Calculations on Li3Cu (Pm-3m) (on the lattice of Au3Cu) with WC+SOC yield a density of states within about 0.2 eV of the Fermi level of 0.383 states/eV per atom and a mean Fermi velocity of 6.177 10⁵ m/s.
With DFT-LDA, we obtain for FeCo$_{2}$Pd (#123) a net magnetic moment of 1.50 μB per atom.
With revPBE+D3(BJ), we obtain for a freestanding sheet of ZnCl$_{2}$ (+2% biaxial strain in its plane) an ionization potential of 7.84 eV.
Calculations on WTeO6 (I4/m) with DFT (PBE) yield a volume of 13.5 Å³ per atom.